{"compound": "cubic HfZn3", "space_group": "Pm-3m, cubic", "method": "GGA-PBEsol", "elastic constant C44 [GPa]": 81.93, "Drude plasma energy (mean over directions) [eV]": 5.299, "resistivity times mean free path, ρλ (mean over directions) [10⁻¹⁶ Ω m²]": 9.873, "Poisson's ratio (Hill average)": 0.311, "longitudinal speed of sound in a polycrystal [km/s]": 4.267, "transverse speed of sound in a polycrystal [km/s]": 2.237}
{"compound": "trigonal Mg3Zn5S7Se", "space_group": "P3m1, trigonal", "method": "PET-MAD-S 1.6 (machine-learned potential)", "elastic constant C44 [GPa]": 22.08, "Poisson's ratio (Hill average)": 0.320, "longitudinal speed of sound in a polycrystal [km/s]": 5.436, "transverse speed of sound in a polycrystal [km/s]": 2.797, "elastic Debye temperature [K]": 337.4}
{"compound": "hexagonal Ti5MoN6", "space_group": "P-62m, hexagonal", "method": "PET-OMat-S (machine-learned potential)", "elastic constant C44 [GPa]": 175.8, "Poisson's ratio (Hill average)": 0.204, "longitudinal speed of sound in a polycrystal [km/s]": 9.638, "transverse speed of sound in a polycrystal [km/s]": 5.874, "elastic Debye temperature [K]": 903.7}
{"compound": "Sr2SCl2", "space_group": "P-3m1", "method": "PET-OMat-S+D3(BJ) (machine-learned potential)", "elastic constant C44 [GPa]": 21.64, "Poisson's ratio (Hill average)": 0.279}